When dissociation of adsorbed Si2H6 into 2 adsorbed SiH3 on Mo(321) at a F precoverage of 10.8 nm⁻² (1.11 nm² cell) is calculated with harmonic transition-state theory on r2SCAN+rVV10//rev-vdW-DF2 (remark: the same calculation in rev-vdW-DF2 missed its lab check on clean surfaces' barriers; the layer rearranges into a higher form than its reference, and a lower one may exist; the barrier may be too low, as DFT didn't follow the whole path), the 300 °C reverse rate constant per site at unit coverages, log10(k/s⁻¹) is 1.9 and the common logarithm of the reaction probability per surface collision from the gas phase at 300 °C, layer blocking not included is 0.0.